Calculated properties

Formula  Space group  System  Functional  Remark  Defect formation energy [eV]
delafossite LaCuO<sub>2</sub>  No. 166  V<sub>La</sub>[0] defect, 32-atom cell, from the pure elements  SevenNet-0 (machine-learned potential)  -  10.38
TaSiAs  No. 129  V<sub>Ta</sub>[0] defect, 24-atom cell, from the pure elements  PET-OMat-S (machine-learned potential)  -  3.73
PbGe<sub>3</sub>  No. 115  V<sub>Ge</sub>[0] defect (next to 2 Ge and 2 Pb), 32-atom cell, Ge-rich  SevenNet-l3i5 (machine-learned potential)  -  0.52
hafnium tritelluride  -  V<sub>Hf</sub>[0] defect in a sheet, 32-atom cell, Hf-rich  MACE-MPA-0 (machine-learned potential)  -  3.55
CdZn<sub>5</sub>S<sub>6</sub>  No. 156  V<sub>S</sub>[0] defect (site 2 of 6), 48-atom cell, from the pure elements  PET-OMat-S+D3(BJ) (machine-learned potential)  -  3.91
manganese diboride  No. 191  N<sub>i</sub>[0] defect, 24-atom cell, B-rich  vdW-DF-cx  doubtful: it includes the strain energy of another functional's geometry  4.64
Ti<sub>4</sub>Si<sub>3</sub>Ge  No. 10  V<sub>Ti</sub>[0] defect (site 2 of 5), 32-atom cell, from the pure elements  RPBE  doubtful: it includes the strain energy of another functional's geometry  1.24
B2 PdAl  Pm-3m  neutral N interstitial, 32-atom cell, Al-rich  PBE  doubtful  1.60